First-principles data

GGA-PBEsol predicts that the Ca6Pt5Ag (010) surface in Cmmm (film 22.0 angstroms in thickness) (remark: doubtful: the k-mesh, or the interpolation on it, may be too coarse) has a DOS near E_F (about ±0.2 eV) of 0.203 states/eV per atom.
r2SCAN meta-GGA predicts that the (100) surface of LaSc2Al2 in P4/mbm (17.0 Å film) has a DOS near E_F (about ±0.2 eV) of 0.913 states/eV per atom.
r2SCAN meta-GGA gives the HfTa3C2As2 (11-20) surface in P3m1 (film 6.6 angstroms in thickness) a DOS near E_F (about ±0.2 eV) of 0.485 states/eV per atom.
HISS predicts that the TaCo6Si6 (10-11) surface in P6/mmm (film 3.6 angstroms in thickness) has a DOS near E_F (about ±0.2 eV) of 0.220 states/eV per atom.
GGA-PBEsol gives the CrTi2MoN4 (11-20) surface in P3m1 (film 4.2 angstroms in thickness) (remark: doubtful: the average over energy may be far from the value at the Fermi level itself, and can even change the other way) a DOS near E_F (about ±0.2 eV) of 0.677 states/eV per atom.
GGA-PBEsol gives the ScRu3Sn2 (10-10) surface in P-3m1 (film 7.8 angstroms in thickness) a DOS near E_F (about ±0.2 eV) of 0.791 states/eV per atom.
WC+SOC gives 4H-Ag a DOS near E_F (about ±0.2 eV) of 0.280 states/eV per atom and a mean carrier speed at the Fermi energy of 13.39 10⁵ m/s.
r2SCAN meta-GGA gives the ZrAg5 (110) surface in P4/mmm (film 8.3 angstroms in thickness) a DOS near E_F (about ±0.2 eV) of 0.572 states/eV per atom.
GGA-PBEsol gives the Co5CuAl6 (010) surface in Cmmm (film 18.2 angstroms in thickness) a DOS near E_F (about ±0.2 eV) of 0.572 states/eV per atom, a spin polarization near the Fermi level of 1.26 % and a max. atomic spin moment m_s of 0.041 Bohr magnetons.
HSE06 hybrid DFT gives the (100) surface of Zr6MoRh in I4/mmm (4.6 Å film) a DOS near E_F (about ±0.2 eV) of 0.917 states/eV per atom.
r2SCAN+SOC gives the (110) surface of ScAgZn2 in F-43m (6.8 Å film) a DOS near E_F (about ±0.2 eV) of 0.557 states/eV per atom.
HSE06 hybrid DFT predicts that the Sr3Bi2O (110) surface in Cmcm (film 7.5 angstroms in thickness) (remark: doubtful) has a DOS near E_F (about ±0.2 eV) of 0.203 states/eV per atom.
rMS-RPBEl gives the CaMnNiP2 (100) surface in I-4m2 (film 7.5 angstroms in thickness) a DOS near E_F (about ±0.2 eV) of 0.467 states/eV per atom, a spin polarization near the Fermi level of 9.32 % and a max. atomic spin moment m_s of 3.213 Bohr magnetons.
HSE06 hybrid DFT gives Hf6Si2P in P-62m a DOS near E_F (about ±0.2 eV) of 0.208 states/eV per atom.
r2SCAN+rVV10 predicts that the Ni7GaP2 (100) surface in I4/mmm (film 7.2 angstroms in thickness) has a DOS near E_F (about ±0.2 eV) of 0.603 states/eV per atom.
r2SCAN meta-GGA predicts that the (001) surface of Mg8AuAl2 in Immm (21.4 Å film) has a DOS near E_F (about ±0.2 eV) of 0.362 states/eV per atom.